| Formula | System | Method | Remark | Result |
|---|---|---|---|---|
| gaseous HfH4 | - | PBE0-D3(BJ) | - | Hf-H bond distance, center to ligand 1.832 Å; IAO atomic charge at the Hf centre 1.37 e; central-atom Hf charge from Bader charge analysis 2.27 e |
| gaseous HfH(iPr)3⁻ | doublet, anion of: hydridotriisopropylhafnium | ωB97X-D3(BJ) | the ion is at best metastable | Hf(center)–H(ligand) distance 1.963 Å; shortest Hf–C bond length (central atom to ligand) 2.283 Å; longest Hf–C distance from the central atom to a ligand 2.313 Å; narrowest C–Hf–C angle 100 °; ∠(C–Hf–C)_max 127 °; smallest carbon–hafnium–hydrogen angle 97 ° |
| gaseous HfHCl3 | name: trichlorohydridohafnium | ωB97X-D3(BJ) | - | Hf-H internuclear distance 1.825 Å; Hf(center)–Cl(ligand) distance 2.317 Å; Cl–Hf–Cl angle 113 °; Cl–Hf–H valence angle 106 ° |
| gas-phase reaction Hf(CH3)2Cp2 + SiH(NH2)3 → HfH(CH3)Cp2 + Si(CH3)(NH2)3 | second reactant: a molecular model of a hydride on nitride; surface modeled: silicon nitride | ωB97X-D3(BJ) | - | new Hf–H bond length in the first product 1.86 Å; MBO(Hf–H) for the new bond in the first product 0.96; net atomic charge of Hf in the first product by Hirshfeld partitioning 0.47 e; length of the new silicon–carbon bond in the second reaction product 1.87 Å; Mayer bond order of the new Si-C bond in the second product 1.12; Hirshfeld charge on Si in the second product 0.45 e |
| gas-phase reaction HfCpCl3 + SiH(NH2)3 → HfHCl3 + Si(NH2)3(cyclo[CHCHCHCHCH]) | second reactant: a molecular model of a hydride on nitride; surface modeled: silicon nitride | ωB97X-D3(BJ) | - | new Hf–H bond length in the first product 1.83 Å; MBO(Hf–H) for the new bond in the first product 0.98; net atomic charge of Hf in the first product by Hirshfeld partitioning 0.66 e; length of the new silicon–carbon bond in the second reaction product 1.91 Å; Mayer bond order of the new Si-C bond in the second product 0.92; Hirshfeld charge on Si in the second product 0.45 e |
| gas-phase reaction HfCp2Cl2 + SiH(OSiH3)3 → HfHCp2Cl + SiCl(OSiH3)3 | second reactant: a molecular model of a hydride; surface modeled: silica | ωB97X-D3(BJ) | - | new Hf–H bond length in the first product 1.83 Å; MBO(Hf–H) for the new bond in the first product 0.95; net atomic charge of Hf in the first product by Hirshfeld partitioning 0.45 e; length of the new silicon–chlorine bond in the second reaction product 2.06 Å; Mayer bond order of the new Si-Cl bond in the second product 1.12; reaction-site Si charge in product 2 (Hirshfeld partitioning) 0.57 e |
| the gas-phase ligand exchange HfF4 + AlH(CH3)2 → HfHF3 + Al(CH3)2F | - | ωB97X-D3(BJ) | - | new Hf–H bond length in the first product 1.85 Å; MBO(Hf–H) for the new bond in the first product 0.97; net atomic charge of Hf in the first product by Hirshfeld partitioning 0.96 e; length of the new aluminum–fluorine bond in the second reaction product 1.67 Å; Mayer bond order of the new Al-F bond in the second product 1.06; Hirshfeld charge on Al in the second product 0.65 e |
| gaseous HfH3Cl⁻ | doublet, anion of: chlorotrihydridohafnium | ωB97X-D3(BJ) | - | Hf(center)–H(ligand) distance 1.920 Å; Hf-Cl internuclear distance 2.439 Å; smallest chlorine–hafnium–hydrogen angle 104 °; ∠(Cl–Hf–H)_max 132 °; narrowest H–Hf–H angle 97 °; ∠(H–Hf–H)_max 127 ° |
| the gas-phase reaction HfCp2Cl2 + SiH(NH2)3 → HfHCpCl2 + Si(NH2)3(cyclo[CHCHCHCHCH]) | second reactant: a molecular model of a hydride on nitride; surface modeled: silicon nitride | ωB97X-D3(BJ) | - | new Hf–H bond length in the first product 1.83 Å; MBO(Hf–H) for the new bond in the first product 0.97; net atomic charge of Hf in the first product by Hirshfeld partitioning 0.54 e; length of the new silicon–carbon bond in the second reaction product 1.91 Å; Mayer bond order of the new Si-C bond in the second product 0.92; Hirshfeld charge on Si in the second product 0.45 e |
| gas-phase reaction HfCpCl3 + SiH(NH2)3 → HfHCpCl2 + SiCl(NH2)3 | second reactant: a molecular model of a hydride on nitride; surface modeled: silicon nitride | ωB97X-D3(BJ) | - | new Hf–H bond length in the first product 1.83 Å; MBO(Hf–H) for the new bond in the first product 0.97; net atomic charge of Hf in the first product by Hirshfeld partitioning 0.54 e; length of the new silicon–chlorine bond in the second reaction product 2.07 Å; Mayer bond order of the new Si-Cl bond in the second product 1.10; Hirshfeld charge on Si in the second product 0.44 e |
| gas-phase ligand exchange Hf(N(CH3)2)4 + BH3 → HfH(N(CH3)2)3 + BH2N(CH3)2 | - | ωB97X-D3(BJ) | - | new Hf–H bond length in the first product 1.90 Å; MBO(Hf–H) for the new bond in the first product 0.98; net atomic charge of Hf in the first product by Hirshfeld partitioning 0.61 e; length of the new boron–nitrogen bond in the second reaction product 1.39 Å; Mayer bond order of the new B-N bond in the second product 1.45; Hirshfeld charge on B in the second product 0.10 e |